Computed values

| compound | system | theory | remark | log10(k/s⁻¹) from the adsorbed state at 250 °C |
|---|---|---|---|---|
| amorphous SiO<sub>2</sub> with 4.1 OH per 100 Å² of surface | reaction nPrCOOH → C4H7O2* + H* (by O-H scission, opening one of the surface's Si-O bonds; nPrCOOH = butanoic acid), at a gas pressure of 10 Pa, in a 1.45 nm² simulation cell | transition-state theory on ωB97M-V//r2SCAN+rVV10 | r2SCAN+rVV10 missed its lab check on sticking probabilities; one patch of a glass that a learned potential made; the slab has a lower form; with estimated vibrations | 2.1 |